DFT results

Compound, Case, Theory, Remark, Result
"hydroxylated α-Al2O3(0001), with 15.3 bridging OH per nm²", "Al atom (bonded to Cl, and to O of the surface) of intact adsorbed AlCl, coverage 0.73 per nm²", r2SCAN ΔSCF on r2SCAN+rVV10 geometries, "its lab check passed, but had no case like this; partly dissociated, with a bond stretched by over 18%; its calibration, in a metal, may not carry over", Al 2p3/2 XPS binding energy referred to the vacuum level of the surface before adsorption and calibrated to a single measured peak 77.51 eV
clean (110) surface of RuAl, "surface Al atom (bonded to 6 Ru and 3 Al, and to Zn of the adsorbate; 0.1 Å below the adsorbate-free surface's top heavy atom; one of 2 alike) beside intact adsorbed ZnEt2, surface coverage 1.00 nm⁻²", r2SCAN ΔSCF on r2SCAN+rVV10 geometries, "its lab check passed, but had no case like this; its calibration, in a metal, may not carry over; at best metastable, as a reacted form is lower", "Al 2p3/2 binding energy (referenced to the Fermi level, calibrated to one measured line) 71.57 eV"
bare AlN(10-10), "surface Al atom (bonded to 3 N, and to Cl of the adsorbate; level with the adsorbate-free surface's top heavy atom) beside reacted MoO2Cl2 (split into ClMoO2 (on Al and N) and Cl (on Al)), coverage 1.08 per nm²", r2SCAN ΔSCF on r2SCAN+rVV10 geometries, "its lab check passed, but had no case like this; its calibration, in a metal, may not carry over; other products may be lower", Al 2p3/2 XPS binding energy referred to the vacuum level of the surface before adsorption and calibrated to a single measured peak 78.27 eV